Calculated properties

When AcZn₂PN₄ [I-42m, tetragonal] is calculated with rSCAN (remark: doubtful: it includes the strain energy of another functional's geometry), the enthalpy of formation is -0.86 eV/atom.